| Formula | Symmetry | Method | Result |
|---|---|---|---|
| C4H6N4O8 | P-1 | r2SCAN+rVV10 | mean Bader effective charge QB of C 0.19 e; mean Bader effective charge QB of H 0.10 e; mean Bader effective charge QB of O -0.44 e; mean Bader effective charge QB of N 0.53 e |
| CoIr2 | Cmcm | r²SCAN | mean Bader effective charge QB of Co 0.49 e; mean Bader effective charge QB of Ir -0.25 e |
| SrPb2IrO6 | P21/c | r²SCAN | mean Bader effective charge QB of Sr 1.63 e; mean Bader effective charge QB of Pb 1.42 e; mean Bader effective charge QB of Ir 2.21 e; mean Bader effective charge QB of O -1.11 e |
| CaIn4Bi2 | P21/c | r2SCAN+rVV10 | mean Bader effective charge QB of Ca 1.36 e; mean Bader effective charge QB of In -0.06 e; mean Bader effective charge QB of Bi -0.57 e |
| Y2MgHfO6 | R3 | r²SCAN | mean Bader effective charge QB of Y 2.23 e; mean Bader effective charge QB of Mg 1.76 e; mean Bader effective charge QB of Hf 2.64 e; mean Bader effective charge QB of O -1.48 e |
| Fe3Ir3Ga2 | Pmmm | r²SCAN | mean Bader effective charge QB of Fe 0.55 e; mean Bader effective charge QB of Ir -0.99 e; mean Bader effective charge QB of Ga 0.66 e |
| BaRu4Si4 | P42/n | r²SCAN | mean Bader effective charge QB of Ba 1.27 e; mean Bader effective charge QB of Ru -0.87 e; mean Bader effective charge QB of Si 0.55 e |
| ordered Mg0.125Cd0.875O | P3m1 | r²SCAN | mean Bader effective charge QB of Mg 1.74 e; mean Bader effective charge QB of Cd 1.21 e; mean Bader effective charge QB of O -1.27 e |